TiGeS₂Se₂ [P-3m1, #164] by rVV10 => density of states within about 0.2 eV of the Fermi level 0.283 states/eV per atom, shear modulus (Hill average) 17.65 GPa, Young's modulus (Hill average) 45.98 GPa, elastic constant C11 113.9 GPa, elastic constant C12 39.68 GPa, elastic constant C13 14.19 GPa